DFT-PBEsol predicts that KGeP (R3m) has a volume of 25 Å³ per atom.

DFT-PBEsol gives Fe2Co2Ga (R-3m) an elastic constant C44 of 77.26 GPa, a Poisson's ratio (Hill average) of 0.309, a longitudinal speed of sound in a polycrystal of 6.039 km/s, a transverse speed of sound in a polycrystal of 3.175 km/s and an elastic Debye temperature of 472.6 K.